Computed values

crystal & space group & case & method & result \\
\hline
tetragonal GaMg$_2$AgO$_4$ & I-42m & +3.38% [001]/[100] shear strain & PET-OMAD-S (machine-learned potential) & minimum optical phonon frequency ω$_{min}$ at the Γ point (imaginary modes negative) 82.39 cm^-1 \\
tetragonal MgSO$_4$ & I-4 & - & DFT-PBEsol & minimum optical phonon frequency ω$_{min}$ at the Γ point (imaginary modes negative) 82.06 cm^-1 \\
TiAl3-type Pd$_3$V & - & -2% (001) biaxial strain & MACE-MPA-0 (machine-learned potential) & minimum optical phonon frequency ω$_{min}$ at the Γ point (imaginary modes negative) 123.7 cm^-1 \\
monoclinic AlNaSe$_2$ & C2 & +2.4% strain along [010], no Poisson relaxation & DFT-r2SCAN & minimum optical phonon frequency ω$_{min}$ at the Γ point (imaginary modes negative) 49.71 cm^-1; relative permittivity ε$_r$ (electronic contribution, averaged over directions) 2.791; long-wavelength index of refraction (isotropic average) 1.671 \\